Simulation summary

When a potassium substitutional on zinc in OZn is calculated with DFT-r2SCAN, the Bader charge of the K atom in charge state -1 is 0.77 e.
We ran DFT-r2SCAN on K on Ge's site in zinc-blende GeSi (F-43m) (remark: this charge state isn't settled) and found that its Bader charge of the K atom in charge state -2 is 0.65 e.
We ran DFT-r2SCAN on K on Al's site in zinc-blende AlAs (F-43m) and found that its Bader charge of the K atom in charge state +1 is 0.73 e, its Bader charge of the K atom in charge state 0 is 0.72 e and its Bader charge of the K atom in charge state -2 is 0.70 e.
We ran DFT-r2SCAN on K on Al's site in wurtzite AlN (P63mc) and found that its Bader charge of the K atom in charge state -2 is 0.68 e.
We ran DFT-r2SCAN on a K_Ge center in ordered Ge₀.₂₅Si₀.₇₅ (P4̄m2) (ordered phase of the alloy) (remark: may be far off, from a poor partition) and found that its Bader charge of the K atom in charge state 0 is 0.70 e.
We ran r2SCAN+rVV10 on a K_B center in hexagonal BN (remark: this charge state isn't settled) and found that its Bader charge of the K atom in charge state +1 is 0.81 e and its Bader charge of the K atom in charge state 0 is 0.79 e.
We ran DFT-r2SCAN on a Kᵢ center in ZnInGaO₄ (R3m) and found that its Bader charge of the K atom in charge state +1 is 0.70 e.
When a K_Zr center in baddeleyite (ZrO₂) is calculated with DFT-r2SCAN, the Bader charge of the K atom in charge state +1 is 0.83 e, the Bader charge of the K atom in charge state 0 is 0.80 e, the Bader charge of the K atom in charge state -1 is 0.80 e and the Bader charge of the K atom in charge state -3 is 0.79 e.